First-principles data

## low-density amorphous InGaZnO4 (4.75 g/cm³), O atom (bonded to 1 In, 1 Ga and 1 Zn; 2.38 Å from the defect) at an O vacancy holding one H (charge +1; as H on metal; the missing O was bonded to 1 In, 1 Ga and 2 Zn; nearest metals Zn at 1.7 Å, Zn at 1.9 Å, Ga at 2.2 Å, In at 2.5 Å and Zn at 3.1 Å)
DFT-r2SCAN results
remark: not checked against measurements; a learned potential made the glass; without the cell's charged background, about 0.2 eV higher per unit of positive charge; with the core hole its sign may differ
initial-state O 1s binding-energy shift (relative to its element's mean in the defect-free film): 0.12 eV
initial-state O 1s binding-energy shift (relative to the same atom without the defect): 0.26 eV